{"compound": "Ag3As11", "space_group": "Cm", "system": "biaxially strained by -1% in the (001) plane", "method": "r2SCAN", "E_strained − E_unstrained [meV/atom]": 1.105}
{"compound": "Ga3P2As", "space_group": "P3m1", "system": "+3% biaxial strain parallel to (0001), zero out-of-plane strain", "method": "PBEsol+D3(BJ)", "E_strained − E_unstrained [meV/atom]": 23.24, "mean in-plane stress σ∥ (positive = tensile) [GPa]": 5.574}
{"compound": "antimonselite (Sb2Se3)", "system": "-3% biaxial strain parallel to (100), zero out-of-plane strain", "method": "r²SCAN+D3(BJ)", "E_strained − E_unstrained [meV/atom]": 15.13, "mean in-plane stress σ∥ (positive = tensile) [GPa]": -3.172}
{"compound": "Au3Cu5", "space_group": "Cmmm", "system": "-2.4% biaxial strain in the (001) plane", "method": "MACE-MPA-0 (machine-learned potential)", "E_strained − E_unstrained [meV/atom]": 7.091, "mean in-plane stress σ∥ (positive = tensile) [GPa]": -3.499}